First-principles data

Crystal & Space group & Case & Functional & Remark & Result \\
\hline
Ruddlesden-Popper Sr$_{2}$TiO$_{4}$ with 2 La_Sr + 2 Na_Sr in a supercell of 4 formula units & - & lowest arrangement found, stress-free, space group Cmm2 & HSE06 on r2SCAN+rVV10 geometries & not checked against measurements & calculated bandgap 3.71 eV \\
atomic O adsorbed on β-Si3N4(0001) with 6.0 F and 6.0 NH per nm² & - & coverage 0.67 per nm² & r2SCAN+rVV10 & not checked against measurements; a bond of the surface opens & energy of adsorption, negative when adsorption is favorable -2.44 eV; adsorption energy using one-half the total energy of free O$_{2}$ as the zero 0.39 eV \\
the gas-phase dissociation WOCl4 → WOCl3 + Cl & - & - & ωB97M-V//ωB97X-D3(BJ) & not checked against measurements & bond dissociation energy D_0 2.75 eV \\
Li2Pd & P6/mmm & r2SCAN structure & r2SCAN + SOC + Boltzmann transport with a constant mean free path & the same calculation in r2SCAN missed its lab check; the lattice has imaginary phonons at 295 K in one or more functionals; so anisotropic that a polycrystal's value can lie far from the mean & low-field Hall coefficient R$_{0}$ for H ∥ a at T = 295 K -1.67 ×10⁻¹⁰ m³/C; ordinary Hall resistivity per unit field ρ$_{H}$/B at 295 K for weak B along c (negative for electron-like conduction) -3.33 ×10⁻¹⁰ m³/C; direction-averaged ordinary low-field Hall coefficient R$_{H}$ at 295 K (negative for electrons) -2.22 ×10⁻¹⁰ m³/C \\
one Ga atom on free-standing graphene with a divacancy whose 4 rim atoms are replaced by O & - & where it lands & r2SCAN+rVV10 & the spin state depends on the k-mesh & local magnetic moment on the Ga atom from Hirshfeld partitioning 0.00 μB; spin moment of the whole cell (N↑ − N↓) 0 μB \\
amorphous In-Ga-Zn oxide (In:Ga:Zn = 1:3:2) & - & Ga atom (bonded to 4 O; 3.50 Å from the defect) at interstitial H (charge -1; as H on metal; nearest metals Zn at 1.6 Å, Ga at 1.8 Å, Zn at 2.8 Å, Zn at 2.9 Å and Ga at 2.9 Å) & LAK on r2SCAN geometries & such values missed their lab check; a learned potential made the glass; usually not the lowest form at this charge & C_Q (e²qQ/h) of ⁷¹Ga -9.6 MHz \\
C11b WSi$_{2}$(110)/O/C11b WSi$_{2}$(110) junction with 7.1 O atoms/nm² & - & listed from the bottom up, close-packed rows parallel & PBEsol + SOC + Landauer transport & the same calculation in r2SCAN missed its lab check on sharp joins of pure metals; an idealized interface; sensitive to the cell, as the crystal has few channels; may not be converged; a lower structure may exist & specific resistance 11.1 fΩ m²; R̄ 59.5 %; Landauer–Büttiker conductance per unit area 0.05383 ×10¹⁵ S/m² \\
4L-WS$_{2}$ in the AbA-BcB-AbA-BcB configuration & - & sites lettered from the bottom, anions in capitals & r2SCAN+rVV10 & not checked against measurements & CBM weight on layer 1 from the bottom 15 %; CBM weight on layer 2 from the bottom 29 %; CBM weight on layer 3 from the bottom 42 %; CBM weight on layer 4 from the bottom 14 % \\
gas-phase reaction CH3CH(CH3)CHC(CH3)CH3 → CH3C(CH3)CC(CH3)CH3 + H2 & - & - & r2SCAN+rVV10//PBE0-D3(BJ) & not checked against measurements & Δ$_{r}$H(298 K) 152.6 kJ/mol \\
BN & F-43m, cubic & in tension along [100], other stresses relaxed & r2SCAN & - & transverse strain along [010] at 1% tensile strain -0.2 %; transverse strain along [010] at 2.5% tensile strain -0.4 %; transverse strain along [010] at 5% tensile strain -0.7 %; transverse strain along [010] at 7.5% tensile strain -0.9 %; transverse strain along [010] at 10% tensile strain -1.1 %; transverse strain along [010] at 12.5% tensile strain -1.2 % \\
corundum-type Ga$_{2}$O$_{3}$ & - & interstitial lithium atom (Li$_{\mathrm{i}}$), charge +1, no free-carrier scattering, 1e20 defects/cm³ & HSE06 (partly with r2SCAN force constants) + T-matrix and Boltzmann transport & the same calculation in r2SCAN missed its lab check on dopants that give free carriers; the defect's scattering is probably a little low & average phonon-defect scattering rate at 1.5 THz due to force-constant changes only 0.63 ns⁻¹; average phonon-defect scattering rate at 2 THz due to force-constant changes only 2.0 ns⁻¹; average phonon-defect scattering rate at 3 THz due to force-constant changes only 17 ns⁻¹; average phonon-defect scattering rate at 4 THz due to force-constant changes only 61 ns⁻¹; average phonon-defect scattering rate at 6 THz due to force-constant changes only 49 ns⁻¹; average phonon-defect scattering rate at 8 THz due to force-constant changes only 88 ns⁻¹ \\
amorphous Al$_{2}$O$_{3}$ surface with an OH density of 7.2 nm⁻² & - & MoO2Cl2 adsorbed on a full inhibitor layer of 1-octanethiol (bound by OctSH + OH* → C8H17S* + H2O; 4.5 per nm²), less one molecule per cell,, 1.11 nm² cell, gas at 10 Pa & transition-state theory on r2SCAN+rVV10 & not checked against measurements; one patch of a glass that a learned potential made; the slab has a lower form; with estimated vibrations & log10 of the equilibrium fractional coverage by the intact molecule at 400 °C, ignoring reactions -6.9 \\
Ag$_{2}$Ge$_{2}$Sr & I4/mmm, tetragonal & r2SCAN structure & PBEsol + Boltzmann transport with a constant mean free path & not checked against measurements & transverse Lorentz-force magnetoresistance Δρ/ρ (mean over three axes, B × MFP = 100 T nm) 0.80 %; transverse Lorentz-force magnetoresistance Δρ/ρ (mean over three axes, B × MFP = 1000 T nm) 24 %; orbital Δρ$_{∥}$/ρ$_{0}$ averaged over three axes at Bℓ = 100 T·nm 0.29 %; orbital Δρ$_{∥}$/ρ$_{0}$ averaged over three axes at Bℓ = 1000 T·nm 10 % \\
gaseous IrH(CH2CHCH2)Cl(CO)3 & - & - & ωB97X-D3(BJ) & - & total dipole moment 4.01 D \\
rock-salt TiC & Fm-3m & N on C's site & PBEsol & not checked against measurements & elastic dipole P, with P$_{ij}$ = P δ$_{ij}$ (positive for expansion of the host) -2.1 eV \\
rs-GaN with 8.33 cation% Ca and 8.33 cation% Ti & - & stress-free, one quasi-random Ga40Ca4Ti4N48 cell & HSE06 on r2SCAN+rVV10 geometries & this method missed its lab check & calculated bandgap (counting any defect levels) 2.69 eV \\
Mo(110) slab with a p(2×1) array of O adatoms in threefold-coordinated hollows (½ monolayer) & - & C atom (bonded to H and 2 N) of intact adsorbed imidazole, coverage 0.89 per nm² & RPBE ΔSCF on r2SCAN+rVV10 geometries & its lab check passed, but had no case like this; at best metastable, as a reacted form is lower & BE(C 1s) relative to the Fermi edge with single-line experimental calibration 286.15 eV \\
4-atom cobalt cluster supported on bare β-Mo$_{2}$N(001) & - & lowest heaped or upright form & PBEsol & - & shortest Co-Co internuclear distance in the cluster 2.22 Å; d$_{min}$(N_surf) 1.86 Å; sum of the Bader charges of the cluster atoms -0.15 e; cluster-projected net spin moment, Hirshfeld scheme 5.3 μB; adhesion energy relative to the free cluster frozen in its supported geometry (positive = bound) 9.12 eV \\
H-terminated Si(100)-(2×1) with one H per dimer atom & - & reaction Si-H* + SiH4 → Si-SiH3* + H2 (ligand exchange on a hydrogen-ended surface), 1.18 nm² cell & rev-vdW-DF2//r2SCAN+rVV10 & not checked against measurements & activation energy from the adsorbed state 2.41 eV; saddle-point energy relative to the reactant asymptote 2.19 eV; ΔE‡_rev (adsorbed products → TS) 2.46 eV; effective barrier with desorption included (largest climb from any state to a later one along the reaction path) 2.41 eV \\
adsorbed CH$_{3}$CNCH on Ir(111) & - & - & rev-vdW-DF2 & - & total net Bader charge summed over the adsorbate atoms -0.21 e; adsorbate-induced work function change, one adsorbate per 1.03 nm² -0.30 eV; largest harmonic frequency of the adsorbed species 3023 cm-1 \\
clean TiSi$_{2}$(001) with the C54 structure & - & tetrakis(dimethylamido)hafnium adsorbed on a full inhibitor layer of acetylacetone (enol) (bound by Hacac → C5H7O2* + H*; 2.6 per nm²), 1.57 nm² cell & r2SCAN+rVV10 & not checked against measurements; the slab has a lower form & molecular adsorption energy (negative if bound) -0.61 eV \\
Pd$_{7}$Se$_{2}$ & P2$_{1}$/c, monoclinic & r2SCAN structure, axes b < a < c & r2SCAN + SOC + Boltzmann transport with a constant mean free path & the same calculation in r2SCAN missed its lab check; the mean Hall coefficient's sign depends on the scattering that is assumed & direction-averaged ordinary low-field Hall coefficient R$_{H}$ at 295 K (negative for electrons) -1.08 ×10⁻¹⁰ m³/C \\
a (001) superlattice of rutile TiO2 and SnO2 & - & 2 and 2 cation planes in turn, stress-free, space group P-421m & r2SCAN+rVV10 & not checked against measurements & average bond length at the Ti sites 1.964 Å; shortest Ti–ligand distance 1.935 Å; CN_eff(Ti) 6; greatest distance of any Ti atom from its ideal site 0.05 Å; average bond length at the Sn sites 2.056 Å; shortest Sn–ligand distance 2.035 Å \\
pristine TiN (100) facet & - & surface Ti atom (bonded to 5 N, and to N of the adsorbate; 0.1 Å below the adsorbate-free surface's top heavy atom; one of 2 alike) beside the adsorbed product of the step Hf(NEtMe)4 → Hf(NEtMe)3* + NEtMe*, coverage 0.86 per nm² & r2SCAN ΔSCF on r2SCAN+rVV10 geometries & its lab check passed, but had no case like this; its calibration, in a metal, may not carry over; the product may have lower forms & BE(Ti 2p3/2) relative to the Fermi edge with single-line experimental calibration 454.63 eV \\
aqueous wet-etch step in which HF breaks the Ge-H bond of GeH(GeH$_{3}$)$_{2}$-H (a cluster model for germanium) & - & 3 further explicit waters, etchant at 1 mol/L, direct path with no adduct & ωB97M-V/C-PCM//B3LYP-D4 & this method missed its lab check & ΔG(separated reactants → reactant complex) at 25 °C 43.6 kJ/mol; Gibbs energy of the activated complex minus that of the isolated reactants at 25 °C (Ge–F formation and Ge–H rupture with 4-fold hydrogen transfer) 154.7 kJ/mol; G$_{rel}$ of the product complex (25 °C, reference: infinitely separated reactants) 36.4 kJ/mol \\
monoclinic ZrO2 & P21/c & F on O's site next to a vacancy of Zr, charge -3, on the O site with 3 Zr at 2.05 to 2.16 Å & r2SCAN & - & O Bader charge (one atom, 3.2 Å from the defect center) -1.31 e; Zr Bader charge (one atom, 3.2 Å from the defect center) 2.63 e; O Bader charge (one atom, 3.3 Å from the defect center) -1.37 e; O Bader charge (one atom, 3.4 Å from the defect center) -1.36 e; Zr Bader charge (one atom, 3.4 Å from the defect center) 2.62 e; ⟨q$_{Bader}$⟩ over 2 O atoms at 3.5 Å from the defect centre -1.29 e \\
O$_{2}$ on clean Rh(111) & - & coverage 1.01 per nm², intact & rev-vdW-DF2 & the same calculation in r2SCAN+rVV10 missed its lab check & energy of adsorption, negative when adsorption is favorable -1.70 eV \\
amorphous indium gallium zinc oxide with an atomic ratio of In:Ga:Zn = 2:1:1 & - & In atom (bonded to 5 O; 3.22 Å from the defect) at interstitial H (charge -1; as H on metal; nearest metals Zn at 1.6 Å, In at 2.1 Å, Ga at 2.7 Å, Zn at 2.8 Å and In at 3.2 Å) & HSE06 on r2SCAN geometries & such values missed their lab check, which had only other elements; a learned potential made the glass; usually not the lowest form at this charge & ¹¹⁵In quadrupolar coupling constant C_Q -176 MHz \\
monoclinic Hf$_{0.5}$Zr$_{0.5}$O$_{2}$, space group P21/c, with Si substituted on 6.25% of the cation sublattice & - & clamped to the polar phase's (001) plane at -3% biaxial strain, in its own lowest orientation, one quasi-random Hf15Zr15Si2O64 cell & HSE06 on r2SCAN+rVV10 geometries & not checked against measurements; the monoclinic phase is strongly distorted & energy difference from the polar Pca2_1 film, E − E$_{film}$(Pca2_1) -60.4 meV per formula unit \\
uptake of Cl⁻ and H⁺ by [HfCl(OH)$_{5}$]²⁻ in water to form [HfCl$_{2}$(OH)$_{4}$]²⁻ with loss of H$_{2}$O & - & - & PBE0-D3(BJ)/SMD//B3LYP-D4 with no outer waters and a literature proton hydration energy & not checked against measurements, and ωB97M-V/SMD's mean absolute error on binding constants is 8.1 log units & log K at 25 °C 15.0 \\
gas-phase electron-impact dissociative ionization IrO$_{3}$ + e⁻ → O⁺ + IrO$_{2}$ + 2e⁻ & - & - & r2SCAN-D4//ωB97X-D3(BJ) & not checked against measurements; the double hybrid and the other functionals disagree & thermodynamic threshold (T = 0 K) 18.75 eV \\
interstitial O at the Σ5 (210)[001] symmetric tilt grain boundary in CsCl-type RuAl & - & one solute atom per 1.19 nm² & PBEsol & not checked against measurements & Rice-Wang change in cleavage work per impurity atom (negative when embrittling), impurity at its minimum-energy site on either cleaved surface -1.75 eV \\